r2SCAN+rVV10 gives AlMe3 adsorbed on bare Ge(100), with buckled dimers (p(2×2)) (coverage 0.78 × 10¹⁴ cm⁻², molecular state) (remark: this method missed its lab check; counts from the monomer, though the vapour can be largely dimers; at best metastable, as a reacted form is lower in r2SCAN+rVV10) a ΔE_ads (negative means binding) of -0.82 eV.